An O atom (bonded to 1 In and 2 Ga; 3.48 Å from the defect) at interstitial H (charge +1; as a hydroxyl; nearest metals In at 2.7 Å, Zn at 2.8 Å, In at 2.8 Å, In at 3.1 Å and In at 3.1 Å) in a-InGaZnO4 (cooling rate 270 K/ps) was studied in HSE06 on r2SCAN geometries (remark: such values missed their lab check; a learned potential made the glass; includes a lasting rearrangement of the glass), where its nuclear quadrupole coupling constant C_Q of ¹⁷O equals 6.85 MHz.
Within LAK on r2SCAN geometries, an O atom (bonded to 2 In and 1 Zn; 2.97 Å from the defect) at interstitial H (charge +1; as a hydroxyl; nearest metals Ga at 2.4 Å, In at 2.7 Å, Ga at 2.8 Å, In at 2.8 Å and In at 2.8 Å) in amorphous In-Ga-Zn oxide (In:Ga:Zn = 4:2:3) (remark: such values missed their lab check; a learned potential made the glass) is found to have a nuclear quadrupole coupling constant C_Q of ¹⁷O of 5.68 MHz.
Within r²SCAN, an O atom (bonded to 4 In; 3.08 Å from the defect) at an O vacancy (charge 0; the missing O was bonded to 4 In; nearest metals In at 1.6 Å, In at 1.8 Å, In at 2.2 Å, In at 2.5 Å and In at 3.6 Å) in am-In2O3 (remark: such values missed their lab check; a learned potential made the glass) is found to have a nuclear quadrupole coupling constant C_Q of ¹⁷O of -2.43 MHz and an EFG tensor asymmetry of 0.84.